Simulation summary

compound; space group; system; functional; remark; mean transverse strain ε_trans [%]
Ba3SrZr2Nb2O12; I4mm; -0.5% uniaxial strain along [001]; GGA-PBEsol; -; 0.110
Ti2HfBa3O9; P4/mmm, No. 123; +2% uniaxial strain along [001]; GGA-PBE; -; -0.465
GeScSbSe2Te2; I-4m2, No. 119; -1.2% uniaxial strain along [001]; r2SCAN meta-GGA; -; 0.102
AlRuTi5C3; R3m, No. 160; +1% uniaxial strain along [0001]; DFT-LDA; -; -0.213
PbZr2SiO8; I-4m2, No. 119; +0.8% uniaxial strain along [001]; GGA-PBEsol; -; -0.273
NbRu; P4/mmm; -1.2% uniaxial strain along [110]; GGA-PBEsol; -; 0.482
TiSiC2; R3m; -0.8% uniaxial strain along [11-20]; GGA-PBEsol; -; 0.190
TaSiC2; P63mc; +4.5% uniaxial strain along [1-100]; GGA-PBE; -; -0.934
ScBi2FeO6; R3; -1.5% uniaxial strain along [0001]; GGA-PBEsol; not the ground state; 0.263
CuAu-I ordered In0.5Ga0.5As; -; +1.5% uniaxial strain along [110]; GGA-PBE; -; -0.488
β-tin(IV) nitride; -; -3% uniaxial strain along [0001]; GGA-PBEsol; -; 0.823
Cd2Zn2S3Se; P3m1; +2.4% uniaxial strain along [1-100]; GGA-PBEsol; -; -0.760
GaZn4Ni5; P4/m, No. 83; -1.2% uniaxial strain along [001]; GGA-PBE; -; 0.514
FeSrCO2; P4/mmm, No. 123; -3% uniaxial strain along [001]; GGA-PBEsol; -; 0.555
MoZrC2; R-3m, No. 166; -1.2% uniaxial strain along [0001]; GGA-PBE; -; 0.301
CuCs3F5; P4/mbm, No. 127; +1.5% uniaxial strain along [110]; r2SCAN meta-GGA; -; -0.355